compound  symmetry  case  theory  result  measured
NaLi2Nb3O6  Cm  -  GAM  wavenumber of the lowest-lying optical phonon at the Brillouin zone centre (negative if imaginary) 144.0 cm-1  -
ZrO2  Pbca, #61  on the lattice of SnO2  r2SCAN meta-GGA  wavenumber of the lowest-lying optical phonon at the Brillouin zone centre (negative if imaginary) 80.53 cm-1; average ε∞ 4.446; static refractive index n(0) averaged over directions 2.109  unstrained ZrO2 (phase not stated): electronic permittivity = 4.8 (refractive index squared), refractive index = 2.2 (at 633 nm)
TaRu3Al2  Cmmm, #65  -  r2SCAN meta-GGA  electrical resistivity at 300 K 8.3 micro-ohm cm  -
LuTaGe4  Amm2, #38  -  r2SCAN meta-GGA  formation energy from the elements -0.33 eV/atom  -